Calculated properties

compound; symmetry; method; density of states within about 0.2 eV of the Fermi level [states/eV per atom]; mean Fermi velocity [10⁵ m/s]
Nb₂Sn; I4/mmm, tetragonal; DFT (LDA); 0.493; 4.538